Computed values

Q: What does DFT (r2SCAN) give for a neutral oxygen-site vacancy (V_O) in monoclinic Zn2As2O7 (zinc pyroarsenate) [C2/c, monoclinic] (O-rich growth conditions)?
A: The formation energy is 2.01 eV.

Q: What does r2SCAN+rVV10 give for monoclinic In2Se3 (diindium triselenide) [Cm, monoclinic]?
A: The ρ is 5.79 g/cm3, the energy relative to competing phases is 6 meV/atom and the cohesive energy is 3.35 eV atom⁻¹.
Experimentally, In2Se3 (hexagonal) has a density of 5.8 g/cm³ (298 K). Experimentally, In2Se3 (phase not stated) has a cohesive energy of 3.05 eV per atom (heats of formation).

Q: What does r2SCAN+rVV10 give for monoclinic Sn4Cu3I [C2/m, monoclinic]?
A: The ρ is 7.32 g/cm3, the cohesive energy is 3.44 eV atom⁻¹ and the total density of states (TDOS) at E_F is 0.364 per eV per atom.

Q: What does r2SCAN+rVV10 give for tetragonal Al2SrSi3S10 [P4/mcc, tetragonal]?
A: The weighted surface energy of the Wulff shape is 0.42 J/m^2, the ECS flatness is 1, the Wulff shape elongation is 2.69 and the ΔE_f (5 nm particle) is -1.039 eV atom⁻¹.

Q: What does DFT (r2SCAN) give for tetragonal Co20Mn18ThLu [I4/m, tetragonal]?
A: The compression modulus is 183 GPa.

Task: estimate the hybrid DFT (HSE06) result for cubic Cu2Pb6BaS8 [P4332, cubic].
Answer: calculated energy gap 1.61 eV

Task: estimate the DFT (r2SCAN) result for RaSnO3 [P63/mmc].
Answer: E_f -2.33 eV atom⁻¹

Q: What does r2SCAN+rVV10 give for the (001) surface of kyanite (Al2SiO5) [P-1] (remark: about 0.7 eV less on a face of like energy)?
A: The electron affinity at the semilocal level is 1.50 eV and the semi-local DFT ionization potential (IP) is 8.14 eV.